formula & space group & theory & result \\
\hline
Te$_{16}$O$_{33}$ & P1 & r2SCAN+rVV10 & density ρ 5.80 g/cm^3; signed distance to the hull of all other phases (positive above) 53 meV atom⁻¹; crystal binding energy relative to isolated atoms 3.78 eV/atom \\
Ta$_{6}$Co$_{8}$Be$_{15}$ & Fm-3m & r2SCAN & density ρ 9.38 g/cm^3; signed distance to the hull of all other phases (positive above) -11 meV atom⁻¹; crystal binding energy relative to isolated atoms 5.20 eV/atom; density of states at the Fermi energy 0.65 per eV per atom \\
TbYAs$_{2}$ & P4/mmm & r2SCAN+rVV10 & density ρ 6.74 g/cm^3; signed distance to the hull of all other phases (positive above) 0 meV atom⁻¹; density of states at the Fermi energy 0.08 per eV per atom \\
Ni$_{3}$Al$_{2}$Se$_{6}$ & P-3m1 & r2SCAN+rVV10 & density ρ 5.30 g/cm^3; crystal binding energy relative to isolated atoms 4.13 eV/atom \\